Simulation summary

Calculations on Nb₂CSe₂ in R-3m (started as C2/m) with RPA@r2SCAN yield a relative energy vs. the P-3m1 polymorph of 2.68 meV atom⁻¹.
With DFT-HSE06, we obtain for Sn₂Ir₂Mg in P4/nmm a relative energy vs. the P-3m1 polymorph of 203.7 meV atom⁻¹.
Calculations on ZnAs₂ in Pa-3 with DFT-r2SCAN (remark: doubtful) yield a relative energy vs. the P-3m1 polymorph of -7.70 meV atom⁻¹.
Calculations on Sn3Se2Te in P-3m1 (started as P3m1) with DFT (LDA) (remark: doubtful: it includes the strain energy of another functional's geometry) yield a relative energy vs. the P-3m1 polymorph of -0.07 meV atom⁻¹.